Simulation summary

Compound; Space group; System; Method; Remark; Ionization potential [eV]; measured
monoclinic Sn2S3Se; C2/m, No. 12; two-dimensional (2D) nanosheet, 2 layers; rev-vdW-DF2; -; 6.31; -
In2AlSb2As; P3m1; (11-20) surface, 11.1 Å film; GGA-PBEsol; -; 4.80; -
trigonal Ga3NAs2; P3m1, No. 156; (11-20) slab, 5.6 Å film; MS2; -; 5.22; -
Cr2ICl2Br3; -; two-dimensional (2D) nanosheet; r²SCAN; doubtful; 6.83; -
monoclinic WSSe; Pm, No. 6; two-dimensional (2D) nanosheet, 2 layers; PBE0@PBE; doubtful; 5.56; -
orthorhombic SnO (tin monoxide); Pmn21, No. 31; two-dimensional (2D) nanosheet, 1 layer; PBE+D3(BJ); -; 5.39; SnO (P4/nmm): ionisation energy 4.65 eV (film, p-type, measured in air, photoelectron spectroscopy in air)
orthorhombic Ga3Al2PSb4; Imm2, No. 44; (100) slab, 8.5 Å film; GGA-PBEsol; -; 4.66; -
monoclinic indium monoselenide; -; two-dimensional (2D) nanosheet, 1 layer; PBE+D3(BJ); -; 5.44; -